Simulation summary

| Formula | Space group | Theory | Remark | Hill shear modulus [GPa] | Young's modulus (Voigt–Reuss–Hill average) [GPa] | Elastic stiffness c11 [GPa] | Elastic stiffness c12 [GPa] | Elastic stiffness c13 [GPa] | Elastic stiffness c33 [GPa] |
|---|---|---|---|---|---|---|---|---|---|
| MnRh2Al3 | P4/mmm | HSE06 | doubtful | 95.19 | 233.6 | 286.3 | 68.16 | 100.6 | 187.2 |